Computed values

At the a fit to the RPA's screening (on r²SCAN's bands) level, Zn6O5F2 (I-4m2) shows an inverse range of the dielectric screening of 1.37 Å⁻¹.